DFT results

Compound & Symmetry & System & Theory & Result \\
\hline
α-quartz SiO2 & P3221 & Hf on Si's site next to interstitial Cu, charge +2, spin 1/2, about C1 symmetry, nucleus: O with 2 Si at 1.68 Å and 1 Cu at 1.92 Å, 1.92 Å from the atom with the most spin & HSE06 & PAW-sphere p spin population of the atom 0.038 electrons \\
monoclinic HfO$_2$ & - & Hf-site W neighboring an O monovacancy (WHf–VO), charge state 0, S = 1, O site with 4 Hf neighbors at 2.20 Å on average, approximate C1 symmetry & r²SCAN on HSE06 geometries & total spin population on the Hf atoms 0.03 electrons; total spin population on the O atoms 0.42 electrons; total spin population on the W atoms 1.55 electrons \\